Simulation summary

| Crystal | Symmetry | System | Functional | Remark | Result |
|---|---|---|---|---|---|
| KThPt4 | R-3m | - | r²SCAN | - | net magnetization 0.0 μ_B/atom |
| Nb3Pd2S4Se2 | R3m | spin-unpolarized | r²SCAN | - | theoretical VBM–CBM gap 0.0 eV |
| Co5Ge | P-62m | - | r²SCAN | - | net magnetization 1.4 μ_B/atom |
| B3Hf2Tl | P-6m2 | - | r²SCAN | - | ρ 12.35 g/cm3; cohesive energy of the solid 6.33 eV/atom; electronic DOS g(EF) 0.316 per eV per atom |
| MnNi2Zn | Fm-3m | - | r²SCAN | - | atomic volume 12 Å³ per atom |
| OSnTi7W | C222_1 | - | r²SCAN | - | ρ 6.85 g/cm3; cohesive energy of the solid 5.36 eV/atom; electronic DOS g(EF) 0.812 per eV per atom |
| Ti4MoN4 | I4/m | - | HSE | - | theoretical VBM–CBM gap 0.0 eV |
| Ba3N28Si16Y2Zr2 | Pm | interstitial He | r²SCAN | - | binding energy for single-He insertion -0.08 eV; effective volume of one added helium atom 0.3 Å³; change in total magnetic moment of the cell on adding one He atom 0.00 μB |
| NiTi13Sn2O32 | Immm | - | r²SCAN+U | the magnetic order is undecided | maximum magnetic moment on an individual atom 0.73 μB; μ_0M_s 0.01 T; absolute DOS spin polarization at EF 23 %; min(E_non-FM) − EFM 0.0 meV per magnetic atom |
| PbV2O7 | R-3c | - | r²SCAN+U | - | atomic volume 18 Å³ per atom |
| As3Zr4(100) surface | I-43d | - | r²SCAN | - | E_surf 1.4 J m⁻² |
| Li2Mg2Mo3O8 | Cm | - | GGA-PBEsol | - | ρ 5.47 g/cm3 |
| Ga2SbY2 | R-3m | - | r²SCAN | - | ΔHf -1.0 eV/atom |
| CuInTeS | I212121 | (012) surface | r²SCAN+rVV10 | - | E_surf 0.5 J m⁻² |
| SnGeO3 | R-3 | - | the RPA on parting layers (on PBEsol's orbitals, with r²SCAN+rVV10's spacing and relaxation) | - | RPA exfoliation energy 10.6 meV Å⁻² |
| Al4Zn | R-3m | - | r²SCAN | - | ΔHf 0.0 eV/atom |
| HgO14Pb3Ru4 | R-3m | - | GGA-PBEsol | the magnetic order is undecided | net magnetization 0.0 μ_B/atom |
| Al2Ir2La3O12Sr | P1 | - | r²SCAN | - | atomic volume 12 Å³ per atom |
| Ca12IrPb4 | Im-3m | - | a learned potential, on a structure that the potential relaxed and DFT didn't | - | MLIP-relaxed volume (no DFT relaxation) 31.81 Å³ per atom; MLFF formation energy E_form of the MLFF-optimised structure without DFT re-optimisation -0.337 eV/atom; MLP-predicted formation energy with respect to competing phases for a structure relaxed by the MLP only, without DFT 169 meV per atom |
| Be2CuGaHgTe5 | P2_1 | - | r²SCAN+rVV10 | - | ρ 6.25 g/cm3; signed distance to the hull of all other phases (positive above) 26 meV per atom; cohesive energy of the solid 3.12 eV/atom |
| Mg2RhGa | P63/mmc | - | r²SCAN+rVV10 | - | theoretical VBM–CBM gap 0.0 eV |
| GdLuO4Rb2 | P2/m | - | PBEsol, at the ground state's structure | - | predicted Ce³⁺ 5d level position below the host CBM 0.13 eV |
| AlLaO5Sr2 | Fmmm | - | r²SCAN+U ΔSCF, scaled to measurement | - | predicted lowest Ce³⁺ 4f → 5d excitation energy 2.70 eV |
| MgIn9 | R-3m | - | r²SCAN+rVV10 | - | net magnetization 0.0 μ_B/atom |